Simulation summary

crystal; case; functional; remark; ¹⁷O QCC (C_Q) [MHz]
amorphous indium gallium zinc oxide with an atomic ratio of In:Ga:Zn = 10:1:1; "O atom (bonded to 3 In and 1 Zn; 1.89 Å from the defect) at interstitial H (charge -1; as a hydroxyl; nearest metals Zn at 2.3 Å, Ga at 2.4 Å, In at 2.6 Å, In at 2.6 Å and In at 2.9 Å)"; LAK on r2SCAN geometries; "such values missed their lab check; a learned potential made the glass; it may ionize in a larger cell; metals trap two of the electrons, and in HSE06 such forms are almost never as stable as charge +1; includes a lasting rearrangement of the glass"; 1.46